Simulation summary

formula  space group  theory  result
trigonal Rh3BiS6  P-31c  r²SCAN+rVV10  atomic volume 20.8 Å3/atom
monoclinic TaHg2Bi2O4F4  P2_1/c  r²SCAN+rVV10, from the optical spectrum  ωp,intra 3.24 eV